First-principles data

crystal	space group	case	method	density of electronic states g(E) within roughly 0.4 eV on either side of the Fermi level [states/eV per atom]
Ba₃ZrRu₂O₉	No. 194	silver substitutional on ruthenium, 1 in 4	LDA	0.500
Mg₅La₆Ag	No. 65	-	HSE06	0.857